{"formula": "MgCdTe2", "sg": "#115", "xc": "the study of doping limits (r²SCAN+rVV10, against HSE06's band edges)", "n-type doping limit below the conduction band minimum [eV]": 0.04, "p-type doping limit above the VBM [eV]": 0.12, "min(n-type doping limit below CBM, p-type doping limit above VBM) [eV]": 0.04}
{"formula": "LuAM (Lu4Al2O9)", "xc": "the study of doping limits (r²SCAN, against HSE06's band edges)", "n-type doping limit below the conduction band minimum [eV]": 0.47}
{"formula": "K2HgSnTe4", "sg": "#121", "xc": "the study of doping limits (r²SCAN, against HSE06's band edges)", "n-type doping limit below the conduction band minimum [eV]": -0.317}
{"formula": "KSbSe2", "sg": "#2", "xc": "the study of doping limits (r²SCAN+rVV10, against HSE06's band edges)", "n-type doping limit below the conduction band minimum [eV]": 0.32, "p-type doping limit above the VBM [eV]": 0.55, "min(n-type doping limit below CBM, p-type doping limit above VBM) [eV]": 0.32}
{"formula": "SrMg2As2", "sg": "#164", "xc": "the study of doping limits (r²SCAN+rVV10, against HSE06's band edges)", "n-type doping limit below the conduction band minimum [eV]": -0.40, "p-type doping limit above the VBM [eV]": -0.24, "min(n-type doping limit below CBM, p-type doping limit above VBM) [eV]": -0.40}
{"formula": "ZnGaON", "sg": "#26", "xc": "the study of doping limits (r²SCAN, against HSE06's band edges)", "n-type doping limit below the conduction band minimum [eV]": -0.38, "p-type doping limit above the VBM [eV]": 1.55}
{"formula": "wurtzite MgTe", "xc": "the study of doping limits (r²SCAN, against HSE06's band edges)", "n-type doping limit below the conduction band minimum [eV]": -0.06, "p-type doping limit above the VBM [eV]": 0.13}
{"formula": "Cu2BeSnTe4", "sg": "#82", "xc": "the study of doping limits (r²SCAN+rVV10, against HSE06's band edges)", "n-type doping limit below the conduction band minimum [eV]": 0.33, "p-type doping limit above the VBM [eV]": -0.19, "min(n-type doping limit below CBM, p-type doping limit above VBM) [eV]": -0.19}
{"formula": "AgBi5Nb4O18", "sg": "#8", "xc": "the study of doping limits (r²SCAN, against HSE06's band edges)", "n-type doping limit below the conduction band minimum [eV]": 2.03, "p-type doping limit above the VBM [eV]": 1.58}
{"formula": "LaGaSe2", "sg": "#11", "xc": "the study of doping limits (r²SCAN, against HSE06's band edges)", "n-type doping limit below the conduction band minimum [eV]": -0.09}
{"formula": "BaAg2GeS4", "sg": "#121", "xc": "the study of doping limits (r²SCAN+rVV10, against HSE06's band edges)", "n-type doping limit below the conduction band minimum [eV]": 0.92}
{"formula": "chalcopyrite LiInTe2", "xc": "the study of doping limits (r²SCAN+rVV10, against HSE06's band edges)", "n-type doping limit below the conduction band minimum [eV]": 0.47}